Computed values

Compound	Space group	Case	Method	Remark	Result
GaAs	F-43m	Al on Ga's site at the As core of the 90° Shockley partial, Burgers vector 1/6⟨112⟩, line along ⟨110⟩, glide plane (111), core structure: glide set, with the double-period reconstruction, one defect per 16.0 Å of line	HSE06 on r²SCAN geometries	the same calculation in r2SCAN missed its lab check in Si; only the best place tried, as it's hardly bound or is repelled	dislocation binding energy of the defect with charge 0, positive if attractive 0.01 eV
cubic SiC	F-43m, no. 216	In on Si's site at the Si core of the 90° Shockley partial, Burgers vector 1/6⟨112⟩, line along ⟨110⟩, glide plane (111), core structure: glide set, with the double-period reconstruction, one defect per 12.3 Å of line	DFT-r2SCAN	this method missed its lab check in Si	binding energy to the dislocation (positive = attractive) for a mid-gap Fermi level, charge state +1 at the core and -1 in the bulk 1.09 eV; dislocation binding energy of the defect with charge +1, positive if attractive 2.53 eV; dislocation binding energy of the defect with charge 0, positive if attractive 1.60 eV; dislocation binding energy of the defect with charge -1, positive if attractive 1.21 eV
cubic Ag	Fm-3m, no. 225	interstitial N at the 1/2⟨110⟩ edge dislocation, Burgers vector 1/2⟨110⟩, line along ⟨112⟩, glide plane (111), one defect per 9.9 Å of line	DFT-PBEsol	the same calculation in r2SCAN missed its lab check	Eb to the dislocation, positive if attractive 0.34 eV
cubic Ge	Fd-3m, no. 227	Sb on Ge's site at the 90° Shockley partial, Burgers vector 1/6⟨112⟩, line along ⟨110⟩, glide plane (111), core structure: glide set, with the single-period reconstruction, one defect per 16.1 Å of line	dielectric-dependent r²SCAN hybrid on r²SCAN geometries	the same calculation in r2SCAN missed its lab check in Si; an electronic state is unsure	binding energy to the dislocation (positive = attractive) for a mid-gap Fermi level, charge state -1 at the core and +1 in the bulk 0.36 eV
cubic Ta	Im-3m, no. 229	interstitial Cl at the 1/2⟨111⟩ 71° mixed dislocation, Burgers vector 1/2⟨111⟩, line along ⟨111⟩, glide plane (110), one defect per 8.5 Å of line	DFT-PBEsol	the same calculation in r2SCAN missed its lab check	Eb to the dislocation, positive if attractive 1.50 eV
hexagonal AlN	P63mc, no. 186	interstitial Li at the threading screw (c-type) dislocation, Burgers vector [0001], line along [0001], lowest core structure found, one defect per 10.0 Å of line	HSE06 on r²SCAN geometries	the same calculation in r2SCAN missed its lab check in Si; the core shifts or is rebuilt, so it depends on the defects' spacing	dislocation binding energy of the defect with charge +1, positive if attractive 2.78 eV
cubic Si	Fd-3m, no. 227	interstitial Pt at the 90° Shockley partial, Burgers vector 1/6⟨112⟩, line along ⟨110⟩, glide plane (111), core structure: glide set, with the double-period reconstruction, one defect per 15.4 Å of line	HSE06 on r²SCAN geometries	the same calculation in r2SCAN missed its lab check	defect–dislocation binding energy at EF = EV + 0.09 eV, positive for attraction 1.22 eV; defect–dislocation binding energy at EF = EV + 0.97 eV, positive for attraction 1.22 eV
cubic AlAs	F-43m, no. 216	interstitial Cu at the Al core of the perfect 60° dislocation, Burgers vector 1/2⟨110⟩, line along ⟨110⟩, glide plane (111), core structure: glide set, with a 5/7 ring and a single period, one defect per 16.1 Å of line	DFT-r2SCAN	this method missed its lab check in Si	dislocation binding energy of the defect with charge 0, positive if attractive 1.53 eV
cubic Fe	Im-3m, no. 229	Ta on Fe's site at the 1/2⟨111⟩ edge dislocation, Burgers vector 1/2⟨111⟩, line along ⟨112⟩, glide plane (110), one defect per 7.0 Å of line	r²SCAN on RPBE geometries	this method missed its lab check; relaxed with another moment than this method's; functionals differ widely in iron	Eb to the dislocation, positive if attractive 0.42 eV
cubic W	Im-3m, no. 229	Sc on W's site at the ⟨100⟩ edge dislocation, Burgers vector ⟨100⟩, line along ⟨011⟩, glide plane (011), one defect per 8.9 Å of line	RPBE on PBEsol geometries	the same calculation in r2SCAN missed its lab check	Eb to the dislocation, positive if attractive 1.35 eV
cubic InP	F-43m, no. 216	Ni on In's site at the In core of the 90° Shockley partial, Burgers vector 1/6⟨112⟩, line along ⟨110⟩, glide plane (111), core structure: glide set, with the double-period reconstruction, one defect per 16.7 Å of line	DFT-r2SCAN	this method missed its lab check in Si	dislocation binding energy of the defect with charge 0, positive if attractive 0.95 eV
cubic GaSb	F-43m, no. 216	Si on Ga's site at the Sb core of the 90° Shockley partial, Burgers vector 1/6⟨112⟩, line along ⟨110⟩, glide plane (111), core structure: glide set, with the double-period reconstruction, one defect per 17.3 Å of line	dielectric-dependent r²SCAN hybrid on r²SCAN geometries	the same calculation in r2SCAN missed its lab check in Si; the core shifts or is rebuilt, so it depends on the defects' spacing; includes the potential of a charged line, which depends on the cell; an electronic state is unsure	binding energy to the dislocation (positive = attractive) for a mid-gap Fermi level, charge state -1 at the core and +1 in the bulk 0.39 eV
cubic C	Fd-3m, no. 227	Sn on C's site at the 90° Shockley partial, Burgers vector 1/6⟨112⟩, line along ⟨110⟩, glide plane (111), core structure: glide set, with the double-period reconstruction, one defect per 10.1 Å of line	HSE06 on r²SCAN geometries	the same calculation in r2SCAN missed its lab check in Si; the core shifts or is rebuilt, so it depends on the defects' spacing	dislocation binding energy of the defect with charge 0, positive if attractive 4.86 eV
hexagonal GaN	P63mc, no. 186	Cd on Ga's site at the perfect basal screw dislocation, Burgers vector 1/3⟨11-20⟩, line along ⟨11-20⟩, core structure: shuffle set, in the middle of a six-membered ring, one defect per 12.7 Å of line	DFT-r2SCAN	this method missed its lab check in Si	dislocation binding energy of the defect with charge -1, positive if attractive 1.14 eV; dislocation binding energy of the defect with charge 0, positive if attractive 1.55 eV
cubic GaP	F-43m, no. 216	As on Ga's site at the P core of the Lomer edge dislocation, Burgers vector 1/2⟨110⟩, line along ⟨110⟩, glide plane (001), core structure: 5/7 ring, one defect per 15.4 Å of line	HSE06 on r²SCAN geometries	the same calculation in r2SCAN missed its lab check in Si; may be much too strong, as the cell's other dislocations add to the shear; the crystal between the cell's cores is strongly sheared	defect–dislocation binding energy at EF = EV + 0.37 eV, positive for attraction 0.18 eV; defect–dislocation binding energy at EF = EV + 1.59 eV, positive for attraction 1.39 eV
cubic Au	Fm-3m, no. 225	interstitial Cl at the 1/2⟨110⟩ 60° dislocation, Burgers vector 1/2⟨110⟩, line along ⟨110⟩, glide plane (111), one defect per 8.7 Å of line	r²SCAN on PBEsol geometries	this method missed its lab check in other metals	Eb to the dislocation, positive if attractive 2.28 eV
ZnO	P63mc	Al on Zn's site at the threading edge (a-type) dislocation, Burgers vector 1/3⟨11-20⟩, line along [0001], glide plane (1-100), core structure: 8 ring, one defect per 10.4 Å of line	HSE06 on r²SCAN geometries	the same calculation in r2SCAN missed its lab check in Si	dislocation binding energy of the defect with charge +1, positive if attractive 0.44 eV
AlSb	F-43m	Sb on Al's site at the Al core of the 30° Shockley partial, Burgers vector 1/6⟨112⟩, line along ⟨110⟩, glide plane (111), core structure: glide set, with its core atoms paired along the line, one defect per 17.5 Å of line	HSE06 on r²SCAN geometries	the same calculation in r2SCAN missed its lab check in Si; includes the potential of a charged line, which depends on the cell	defect–dislocation binding energy at EF = EV + 0.28 eV, positive for attraction 1.45 eV; defect–dislocation binding energy at EF = EV + 1.35 eV, positive for attraction 0.89 eV
cubic AlP	F-43m, no. 216	Zn on Al's site at the Al core of the 30° Shockley partial, Burgers vector 1/6⟨112⟩, line along ⟨110⟩, glide plane (111), core structure: glide set, with its core atoms paired along the line, one defect per 15.5 Å of line	DFT-r2SCAN	this method missed its lab check in Si; includes the potential of a charged line, which depends on the cell	defect–dislocation binding energy at EF = EV + 1.04 eV, positive for attraction 1.13 eV; defect–dislocation binding energy at EF = EV + 1.85 eV, positive for attraction -0.04 eV
Zr	P63/mmc	interstitial H at the prismatic ⟨a⟩ edge dislocation, Burgers vector 1/3⟨11-20⟩, line along [0001], glide plane (1-100), one defect per 10.2 Å of line	r²SCAN on PBEsol geometries	this method missed its lab check in other metals	Eb to the dislocation, positive if attractive 0.20 eV
cubic BAs	F-43m, no. 216	interstitial Be at the B core of the 90° Shockley partial, Burgers vector 1/6⟨112⟩, line along ⟨110⟩, glide plane (111), core structure: glide set, with the double-period reconstruction, one defect per 13.5 Å of line	dielectric-dependent r²SCAN hybrid on r²SCAN geometries	the same calculation in r2SCAN missed its lab check in Si; includes the potential of a charged line, which depends on the cell	dislocation binding energy of the defect with charge +2, positive if attractive 1.75 eV